{"formula": "GaAl4N2P3", "sg": "I-4m2", "case": "-0.8% biaxial strain in the (001) plane", "xc": "r²SCAN", "lowest optical phonon frequency at Γ (imaginary shown as negative) [cm^-1]": 96.51}